DD-PBE0 on HSE06 geometries gives a Ti–F defect pair (Ti_Hf–F_O) in monoclinic HfO₂ (charge -1, spin 1, on the O site with 3 Hf at a mean 2.08 Å, about C1 symmetry, nucleus: Hf with 7 O at 2.07 to 2.27 Å, 3.31 Å from the atom with the most spin) (remark: hardly checked against measurements for such a metal; the isotropic part lacks core polarization) an isotropic component of the ¹⁷⁷Hf hyperfine tensor of 3.04 MHz and a ¹⁷⁷Hf anisotropic hyperfine parameter b (A∥ = a + 2b) of -0.05 MHz.